{"formula": "α-cristobalite SiO₂(101) surface with 4.9 single silanol groups per nm²", "case": "Sb atom (in C2H6O2Sb; bonded to 2 O, and to O of the surface) of the adsorbed product of the step O-Sb(OEt)2* + H2O → O-Sb(OH)(OEt)* + EtOH (earlier: Sb(OEt)3 binds at O-H and loses OEt as EtOH), 0.61 nm⁻² coverage", "xc": "PBEsol ΔSCF on r²SCAN+rVV10 geometries", "remark": "not checked against measurements; the product may have lower forms; less sure, as electrons probably drifted into a level that the hole pulls down", "core-level Sb 3d5/2 binding-energy shift (relative to Sb bonded to 3 O in gaseous Sb(OEt)3) [eV]": 0.89}